DFT results

compound & space group & system & functional & result \\
\hline
Ga₂In₃P₄Sb & #8 & - & r²SCAN & lattice constant a 7.140 Å; lattice constant b 4.141 Å; lattice constant c 17.21 Å; density 4.808 g/cm³; mean distance to the nearest neighbour 2.480 Å; mean distance from P to its 4 nearest neighbours 2.496 Å \\
Cd2ZnS3 & P63mc & Al substituting for Zn, 1 in 6 & r²SCAN & lattice constant a 4.043 Å; lattice constant c 20.09 Å; mean distance from the doped site to its 4 nearest neighbours 2.321 Å; change in volume per atom 1.161 % \\
ZnCd₂Te₃ & #6 & As dopant on a Te site (site 5 of 6), sublattice concentration 1/12 & r²SCAN & lattice constant a 7.814 Å; lattice constant b 4.458 Å; lattice constant c 11.09 Å; mean distance from the doped site to its 4 nearest neighbours 2.522 Å; change in volume per atom -2.194 % \\
TaZr₂C₂N & #156 & - & r²SCAN & lattice constant a 3.251 Å; lattice constant c 7.947 Å; density 9.166 g/cm³; mean distance to the nearest neighbour 2.257 Å; shortest distance between two atoms 2.196 Å \\
Al₇Zn₂Y₃ & #12 & Lu dopant on an Y site (16-fold site), sublattice concentration 1/9 & r²SCAN & lattice constant a 9.548 Å; lattice constant b 5.510 Å; lattice constant c 9.136 Å; mean distance from the doped site to its 16 nearest neighbours 3.259 Å; change in volume per atom -0.491 % \\
MgCN2 & Pnma & P substituting for N (site 2 of 2), 1 in 16 & HSE06 & lattice constant a 11.30 Å; lattice constant b 3.300 Å; lattice constant c 4.829 Å; mean distance from the doped site to its nearest neighbour 1.617 Å; change in volume per atom 6.006 % \\
Cs₄ClI₃ & #65 & Rb dopant on a Cs site (next to 1 Cl and 5 I), sublattice concentration 1/16 & r²SCAN & lattice constant a 10.73 Å; lattice constant b 15.18 Å; lattice constant c 5.347 Å; mean distance from the doped site to its 6 nearest neighbours 3.690 Å; change in volume per atom -0.936 % \\
chalcopyrite CuBS₂ & - & Ni dopant on a Cu site, sublattice concentration 1/8 & r²SCAN & lattice constant a 4.995 Å; lattice constant c 8.984 Å; mean distance from the doped site to its 4 nearest neighbours 2.228 Å; change in volume per atom -0.373 % \\
SnZrS₂Te₂ & #156 & Fe dopant on a Sn site (next to 6 Te), sublattice concentration 1/8 & r2SCAN+rVV10 & lattice constant a 3.806 Å; lattice constant c 25.75 Å; mean distance from the doped site to its 6 nearest neighbours 2.679 Å; change in volume per atom -1.390 % \\
hexagonal TiZnO₃ & - & Y dopant on a Ti site, sublattice concentration 1/8 & r²SCAN & lattice constant a 5.145 Å; lattice constant c 13.86 Å; mean distance from the doped site to its 6 nearest neighbours 2.238 Å; change in volume per atom 2.282 % \\
trirutile Ta₂MgO₆ & - & Sn dopant on a Ta site, sublattice concentration 1/8 & r²SCAN & lattice constant a 4.732 Å; lattice constant c 9.231 Å; mean distance from the doped site to its 6 nearest neighbours 2.053 Å; change in volume per atom 0.776 % \\
Sn₄Si₃Ge₅ & #1 & - & r²SCAN & lattice constant a 10.79 Å; lattice constant b 10.79 Å; lattice constant c 11.05 Å \\